First-principles data

Q: What does optPBE-vdW give for Ti$_6$NiAl in #200 (biaxial ε$_∥$ = +1%, (001) plane)?
A: The cell volume per atom is 16.1 Å³ per atom.

Q: What does vdW-DF2 give for Ti$_2$PSb in #194?
A: The cell volume per atom is 19.6 Å³ per atom.